First-principles data

Compound  System  Theory  ECN(N)  Average first-shell bond length of N [Å]
ZB GaN containing 4.17% strontium and 4.17% titanium (cation basis)  stress-free, one quasi-random Ga44Sr2Ti2N48 cell  r²SCAN+rVV10  3.9  1.951
(Zn, Si) co-doped layered hexagonal GaN with 16.7% Zn and 16.7% Si on the cation sites, layers held flat  clamped to the wurtzite phase's (0001) plane at +2% biaxial strain, one quasi-random Ga32Zn8Si8N48 cell  r²SCAN+rVV10  3.2  1.862
layered hexagonal (held flat) GaN with Li on 4.17% of the cation sites and Ta on 4.17% of the cation sites  stress-free, one quasi-random Ga44Li2Ta2N48 cell  r²SCAN+rVV10  3.6  1.946
(Mg, Zr) co-doped layered hexagonal AlN with 16.7% Mg and 16.7% Zr on the cation sites, layers held flat  clamped to the wurtzite phase's (0001) plane at 0% biaxial strain, one quasi-random Al32Mg8Zr8N48 cell  r²SCAN+rVV10  3.6  1.895